Simulation summary

We ran rev-vdW-DF2 on O-precovered Mo(110) (5.3 O per nm²) with adsorbed MoOCl4 (surface cell area 1.12 nm²) (remark: the layer rearranges into a higher form than its reference, and a lower one may exist; an adsorbed state may be short-lived; it may split as it lands) and found that its Bader net charge Q_ads is -2.07 e, its ΔΦ (after minus before adsorption) is 0.81 eV and its highest harmonic wavenumber of the adsorbate is 428 cm-1.